- La<sub>6</sub>MgCo<sub>3</sub> (Cmc2<sub>1</sub>, No. 36): DFT-r2SCAN La 5d orbital occupancy per atom 2.4, centre of gravity of the occupied La 5d states with respect to the Fermi energy -1.58 eV, La 4f orbital occupancy per atom 0.2, centre of gravity of the occupied La 4f states with respect to the Fermi energy -1.29 eV, Co 3d orbital occupancy per atom 7.9, centre of gravity of the occupied Co 3d states with respect to the Fermi energy -1.55 eV
- Ba3Bi (P21/m): r²SCAN+rVV10 shear modulus μ 8.7 GPa, modulus of elasticity in tension 21.8 GPa, Poisson's ratio ν 0.25, theoretical density 4.89 g/cm³, bulk modulus −V(∂P/∂V) 14.2 GPa, A<sub>U</sub> 1.1
- BaSc2Sn2O (P4/mmm): DFT-r2SCAN avg. Bader charge (Ba) 1.26 e, avg. Bader charge (Sc) 1.60 e, avg. Bader charge (Sn) -1.50 e, avg. Bader charge (O) -1.47 e
- Rb<sub>2</sub>NpF<sub>7</sub> (C2/c, No. 15): DFT-r2SCAN saturation magnetization 0.14 T